With TM, we obtain for a (010) slab of SnSi6C (Cm) (film thickness 3.6 Å) (remark: doubtful: it includes the strain energy of another functional's geometry) a surface energy per unit area of 0.98 J/m2.
With r2SCAN+SOC, we obtain for a (110) slab of VPt4 (I4/m) (film thickness 4.3 Å) a workfunction of 5.41 eV.